ωB97X-D3(BJ) gives gaseous RhCl3⁺ (quartet, cation of: rhodium trichloride) (remark: a ground state's spin is unsure) a harmonic vibrational frequency of mode 1 of 6 (ascending order) of 92 cm⁻¹, a harmonic vibrational frequency of mode 2 of 6 (ascending order) of 108 cm⁻¹, a harmonic vibrational frequency of mode 3 of 6 (ascending order) of 119 cm⁻¹, a harmonic vibrational frequency of mode 4 of 6 (ascending order) of 433 cm⁻¹, a harmonic vibrational frequency of mode 5 of 6 (ascending order) of 477 cm⁻¹ and a harmonic vibrational frequency of mode 6 of 6 (ascending order) of 499 cm⁻¹.

r²SCAN gives the carbon interstitial ($\mathrm{C_{i}}$) in AlN (charge 0, Cs symmetry, local vibrational mode: the only one, mainly a stretch of N-C) (remark: the ground state's spin is unsure) a harmonic frequency of 1535 cm⁻¹, a harmonic frequency with ¹³C substituted for ¹²C at the defect C atom of 1506 cm⁻¹ and a harmonic vibrational frequency with one ¹⁴N atom 1.31 Å from the defect's C replaced by ¹⁵N of 1509 cm⁻¹.

rev-vdW-DF2 predicts that the band of the C-H stretch of CH bonded to three Si (2 modes per cell) at the reacting site before the step H* + H* → H2(g) (at two neighbouring atoms of a step's edge (C-H and C-H); with very narrow terraces) on H-covered (0001) surface of 4H-SiC with steps one bilayer high (2.6 nm² supercell) has an intensity-weighted band center in the harmonic approximation of 2925 cm⁻¹.

HSE06 at r²SCAN's lattice gives an iron dopant on a gallium site complexed with a nitrogen interstitial ($\mathrm{Fe_{Ga}}$–$\mathrm{N_{i}}$) in GaN (charge -1, Cs symmetry, local vibrational mode: the 2nd highest of 3) (remark: may lie within the host's longitudinal optical band) a harmonic frequency of 773 cm⁻¹.

HSE06 at r²SCAN's lattice gives Ga on Al's site next to interstitial H in alpha-Al2O3 (space group R-3c) (charge +1, C1 symmetry, local vibrational mode: the 2nd highest of 3, a bend or wag of H across its bond to O) a harmonic frequency of 1281 cm⁻¹.

rev-vdW-DF2 predicts that the band of the antisymmetric deformation of GeH3 bonded to Ge (2 modes per cell) at the reacting site after the step GeH4(g) → GeH3* + H* (at the two atoms of one dimer (bare Ge and bare Ge)) on otherwise H-covered Si(001)-2×1 (2.4 nm² cell) (remark: the product may have lower forms) has an intensity-weighted band center in the harmonic approximation of 846 cm⁻¹.

r²SCAN+rVV10 gives the band of the bend of OH bonded to Si (mixed with the rock of CH2 bonded to C and N; rock of CH3 bonded to C; the 2nd highest in wavenumber of 3 such; 2 modes per cell) at the reacting site after the step O-H* + Hf(NEtMe)4 → O-Hf(NEtMe)3* + HNEtMe on amorphous SiO$_2$ surface carrying 4.1 × 10¹⁴ OH/cm² (1.5 nm² supercell) (remark: such values missed their lab check in r2SCAN+rVV10; one small patch, and a learned potential made the glass; the product may have lower forms) an intensity-weighted band center in the harmonic approximation of 1164 cm⁻¹.

r²SCAN+rVV10 gives the band of the Hf-O stretch of OH bonded to Hf (mixed with the torsion of OH bonded to Hf; one mode per cell) at the reacting site after the step (O)2HfCl2* + H2O → (O)2HfCl(OH)* + HCl (earlier: HfCl4 binds at O-H and loses Cl as HCl, then the grafted group loses Cl as HCl to another O-H) on hydroxylated monoclinic HfO2(-111), with 2.3 terminal OH and 2.3 bridging OH per nm² (1.3 nm² cell) (remark: such values missed their lab check in r2SCAN+rVV10; the product may have lower forms) a harmonic vibrational frequency of 547 cm⁻¹.

rev-vdW-DF2 gives the band of the O-H stretch of OH bonded to two Zr (the lower in wavenumber of 2 such; one mode per cell) at the reacting site after the step O-H* + MoO2Cl2 → O-MoO2Cl* + HCl on hydroxylated monoclinic ZrO2(-111), with 4.5 bridging OH per nm² (1.3 nm² cell) (remark: such values missed their lab check in r2SCAN+rVV10; the product may have lower forms) a harmonic vibrational frequency of 3656 cm⁻¹.

GGA-PBEsol gives the band of the O-H stretch of OH bonded to Ge (the higher in wavenumber of 2 such; one mode per cell) at the reacting site after the step O-H* + HfCl4 → O-HfCl3* + HCl on 2×1-reconstructed (100) face of germanium with each row consisting of identically oriented OH–Ge–Ge–H dimers (1.3 nm² supercell) (remark: the product may have lower forms) a harmonic vibrational frequency of 3668 cm⁻¹.

r²SCAN+rVV10 gives the band of the twist of NH2 bonded to two Si (one mode per cell) at the reacting site after the step N-MoCl4* + NH3 → N-MoCl3(NH2)* + HCl (earlier: MoCl5 binds at N-H and loses Cl as HCl; one surface proton had also moved) on β-Si$_3$N$_4$(0001) with 6.0 NH$_2$/nm² and 6.0 NH/nm² (1.5 nm² supercell) (remark: such values missed their lab check in r2SCAN+rVV10; the product may have lower forms) a harmonic vibrational frequency of 1152 cm⁻¹ and a harmonic wavenumber after deuteration (H → D) of 813 cm⁻¹.

ωB97X-D3(BJ) predicts that gaseous RhH2F (name: fluorodihydridorhodium) (remark: a species has a lower, rearranged form) has a harmonic vibrational frequency of mode 1 of 6 (ascending order) of 588 cm⁻¹, a harmonic vibrational frequency of mode 2 of 6 (ascending order) of 599 cm⁻¹, a harmonic vibrational frequency of mode 3 of 6 (ascending order) of 658 cm⁻¹, a harmonic vibrational frequency of mode 4 of 6 (ascending order) of 767 cm⁻¹, a harmonic vibrational frequency of mode 5 of 6 (ascending order) of 2314 cm⁻¹ and a harmonic vibrational frequency of mode 6 of 6 (ascending order) of 2367 cm⁻¹.

RPBE at r²SCAN's lattice gives a carbon dopant on an oxygen site complexed with a nitrogen dopant on an oxygen site ($\mathrm{C_{O}}$–$\mathrm{N_{O}}$) in cubic In$_2$O$_3$ (charge +3, C1 symmetry, local vibrational mode: the 2nd highest of 7) (remark: its lab check passed, but had no case like this) a harmonic frequency of 1182 cm⁻¹.

ωB97X-D3(BJ) predicts that gaseous MoF2Cl (name: chlorodifluoromolybdenum) has a harmonic vibrational frequency of mode 1 of 6 (ascending order) of 118 cm⁻¹, a harmonic vibrational frequency of mode 2 of 6 (ascending order) of 128 cm⁻¹, a harmonic vibrational frequency of mode 3 of 6 (ascending order) of 166 cm⁻¹, a harmonic vibrational frequency of mode 4 of 6 (ascending order) of 430 cm⁻¹, a harmonic vibrational frequency of mode 5 of 6 (ascending order) of 690 cm⁻¹ and a harmonic vibrational frequency of mode 6 of 6 (ascending order) of 701 cm⁻¹.

PBEsol at r²SCAN's lattice predicts that a vacancy of Si next to interstitial H in zinc-blende SiGe (space group F-43m) (an ordered alloy, charge +1, C3v symmetry, local vibrational mode: the 2nd highest of 2, a bend or wag of H across its bond to Ge, 2-fold degenerate) (remark: the cell may be too small) has a harmonic mode frequency ω (64-site supercell, Brillouin zone sampled at one point) of 508 cm⁻¹.

ωB97X-D3(BJ) gives gaseous P(NH2)⁻ (doublet, anion of: amidophosphorus) a harmonic vibrational frequency of mode 1 of 6 (ascending order) of 402 cm⁻¹, a harmonic vibrational frequency of mode 2 of 6 (ascending order) of 758 cm⁻¹, a harmonic vibrational frequency of mode 3 of 6 (ascending order) of 925 cm⁻¹, a harmonic vibrational frequency of mode 4 of 6 (ascending order) of 1583 cm⁻¹, a harmonic vibrational frequency of mode 5 of 6 (ascending order) of 3547 cm⁻¹ and a harmonic vibrational frequency of mode 6 of 6 (ascending order) of 3626 cm⁻¹.

RPBE at r²SCAN's lattice predicts that a gallium-on-zinc antisite complexed with an oxygen interstitial ($\mathrm{Ga_{Zn}}$–$\mathrm{O_{i}}$) in monoclinic ZnGaInO$_4$ (space group P2/m) (Ga and Zn ordered in rows, charge -1, C1 symmetry, local vibrational mode: the only one found about its light atoms) (remark: its lab check passed, but had no case like this; further local modes may be missing) has a harmonic frequency of 894 cm⁻¹.

r²SCAN+rVV10 predicts that the band of the bend of OH bonded to two Ta (the lower in wavenumber of 2 such; one mode per cell) on amorphous Ta$_2$O$_5$ surface carrying 4.7 × 10¹⁴ OH/cm² (1.3 nm² supercell) (remark: such values missed their lab check in r2SCAN+rVV10; one small patch, and a learned potential made the glass) has a harmonic vibrational frequency of 804 cm⁻¹ and a harmonic wavenumber after deuteration (H → D) of 626 cm⁻¹.

r²SCAN gives a phosphorus dopant on a silicon site complexed with the hydrogen interstitial ($\mathrm{P_{Si}}$–$\mathrm{H_{i}}$) in tetragonal HfSiO$_4$ (space group I4$_1$/amd) (charge -2, C1 symmetry, local vibrational mode: the highest of 2, mainly a stretch of Si-H) (remark: the structure may be metastable in r2SCAN; rough, as the stretch pulls hard on its neighbours) a harmonic frequency of 2059 cm⁻¹ and a harmonic frequency with the defect's H replaced by D of 1480 cm⁻¹.

RPBE gives a carbon dopant on a sulfur site ($\mathrm{C_{S}}$) in 2H-WS$_2$ (2H polytype, at the measured lattice, charge 0, C3v symmetry, local vibrational mode: the highest of 2, 2-fold degenerate) a harmonic frequency of 650 cm⁻¹.

ωB97X-D3(BJ) gives gaseous SiHI⁺ (doublet, cation of: iodosilylene) a harmonic vibrational frequency of mode 1 of 3 (ascending order) of 458 cm⁻¹, a harmonic vibrational frequency of mode 2 of 3 (ascending order) of 608 cm⁻¹ and a harmonic vibrational frequency of mode 3 of 3 (ascending order) of 2161 cm⁻¹.

ωB97X-D3(BJ) gives gaseous WOI2⁻ (doublet, anion of: diiodooxotungsten) a harmonic vibrational frequency of mode 1 of 6 (ascending order) of 49 cm⁻¹, a harmonic vibrational frequency of mode 2 of 6 (ascending order) of 100 cm⁻¹, a harmonic vibrational frequency of mode 3 of 6 (ascending order) of 164 cm⁻¹, a harmonic vibrational frequency of mode 4 of 6 (ascending order) of 175 cm⁻¹, a harmonic vibrational frequency of mode 5 of 6 (ascending order) of 245 cm⁻¹ and a harmonic vibrational frequency of mode 6 of 6 (ascending order) of 1051 cm⁻¹.

r²SCAN+rVV10 predicts that a gain peak (mostly the symmetric Ge-H stretch of GeH3 bonded to Si) in the infrared difference spectrum (after less before, reacting groups only, field normal to the surface, 20 cm-1 line width) of the step Ge2H6(g) → GeH3* + GeH3* (at the two atoms of one dimer (bare Si and bare Si)) on Si$_{0.25}$Ge$_{0.75}$(001)-2×1:H (termination intact outside the reaction site) (2.5 nm² supercell) (remark: the product may have lower forms) has a harmonic vibrational frequency of 2119 cm⁻¹.